{"compound": "CrTa4ZrB6", "space_group": "P2/m, #10", "method": "r2SCAN", "bulk modulus K [GPa]": 238}
{"compound": "Lu2ScO2", "space_group": "I4/mmm, #139", "system": "on the lattice of Lu2BiO2", "method": "r2SCAN", "remark": "doubtful: a control may not isolate what it is meant to, or may not be quite as described", "bulk modulus K [GPa]": 45}
{"compound": "CoIrNiAl", "space_group": "Pmmm, #47", "method": "PET-OMat-S (machine-learned potential)", "bulk modulus K [GPa]": 203}
{"compound": "BaAuZn2Ge", "space_group": "I4mm", "method": "PBEsol", "bulk modulus K [GPa]": 69}
{"compound": "CuPt-ordered InP0.5As0.5", "space_group": "R3m, #160", "method": "PBEsol", "bulk modulus K [GPa]": 61}
{"compound": "CaCd2S3", "space_group": "C2/m, #12", "method": "r2SCAN", "bulk modulus K [GPa]": 74}
{"compound": "TiNbPt14", "space_group": "P-1, #2", "method": "SevenNet-0 (machine-learned potential)", "bulk modulus K [GPa]": 225}
{"compound": "Li4Co7O16", "space_group": "P21", "method": "PET-OMat-S (machine-learned potential)", "bulk modulus K [GPa]": 103}
{"compound": "MgAg2TiSe4", "space_group": "I-4, #82", "method": "r2SCAN", "bulk modulus K [GPa]": 52}
{"compound": "SrCa2TeN4", "space_group": "Pmn21, #31", "method": "PET-MAD-S 1.6 (machine-learned potential)", "bulk modulus K [GPa]": 78}
{"compound": "NbZr2SiC4", "space_group": "P3m1, #156", "method": "MACE-MPA-0 (machine-learned potential)", "bulk modulus K [GPa]": 153}
{"compound": "Ta7Pd6", "space_group": "R-3m", "system": "on the lattice of Ta7Ni6", "method": "r2SCAN", "bulk modulus K [GPa]": 418}
{"compound": "LaCuSTe", "space_group": "R-3m", "method": "PET-OMat-S (machine-learned potential)", "bulk modulus K [GPa]": 57}
{"compound": "Ga4Al3N2As5", "space_group": "Imm2", "method": "PET-OMAD-S (machine-learned potential)", "bulk modulus K [GPa]": 86}
{"compound": "Co3Ag6Sn2Bi", "space_group": "P3m1, #156", "method": "PET-OMat-S (machine-learned potential)", "bulk modulus K [GPa]": 82}
{"compound": "SrNa2S2", "space_group": "I4/mmm", "system": "on the lattice of SrAg2S2", "method": "PBEsol", "bulk modulus K [GPa]": 60}
{"compound": "CaCoS2O8", "space_group": "C2/m, #12", "method": "MACE-MPA-0 (machine-learned potential)", "bulk modulus K [GPa]": 56}
{"compound": "Fr2PdH4", "space_group": "I4/mmm", "method": "PBEsol", "bulk modulus K [GPa]": 13}
{"compound": "LiHfRhGe", "space_group": "F-43m, #216", "method": "r2SCAN", "bulk modulus K [GPa]": 153}
{"compound": "Sc3Au2Zn4", "space_group": "C2/m", "method": "SevenNet-0 (machine-learned potential)", "bulk modulus K [GPa]": 93}
{"compound": "Rb2HgSnSe4", "space_group": "I-42m", "method": "SevenNet-l3i5 (machine-learned potential)", "bulk modulus K [GPa]": 15}
{"compound": "Ir2Sn", "space_group": "Pnma", "method": "SevenNet-0 (machine-learned potential)", "bulk modulus K [GPa]": 206}
{"compound": "La3Fe2Ge2", "space_group": "Immm", "method": "PBEsol", "bulk modulus K [GPa]": 79}
{"compound": "CaCuAs", "space_group": "P-6m2", "method": "PBEsol", "bulk modulus K [GPa]": 72}